DFT results

LAK on r2SCAN geometries run on amorphous gallium-zinc oxide (5:1 Ga:Zn), Ga atom (neighbours O at 1.80, 1.82 and 1.86 Å; nearest metal Ga at 2.59 Å; 2.47 Å from the defect) at an O vacancy holding one H (charge 0; as H on metal; the missing O was bonded to 3 Ga; nearest metals Ga at 1.8 Å, Ga at 1.9 Å, Ga at 2.5 Å, Ga at 3.0 Å and Zn at 3.0 Å) (remark: not checked against measurements; a learned potential made the glass; the isotropic part lacks core polarization; this form is never the stable one in HSE06) finished: Fermi contact term of the ⁶⁹Ga nucleus = 373 MHz, smallest-magnitude principal value of the ⁶⁹Ga hyperfine tensor = 319 MHz, ⁶⁹Ga hyperfine principal value (intermediate in magnitude) = 324 MHz, ⁶⁹Ga hyperfine coupling Azz (largest-magnitude principal value) = 476 MHz
HSE run on HfZrO4 (space group Pc), C on O's site next to W on Hf's site, polar orthorhombic phase, Hf and Zr in alternate (001) planes, charge -1, spin 1/2, on the O site with 1 Hf and 2 Zr at a mean 2.11 Å, about C1 symmetry, nucleus: Zr with 7 O at 2.04 to 2.24 Å, 3.41 Å from the atom with the most spin (remark: not checked against measurements) finished: ⁹¹Zr quadrupole coupling constant CQ = -19.2 MHz, quadrupolar asymmetry parameter ηQ = 0.55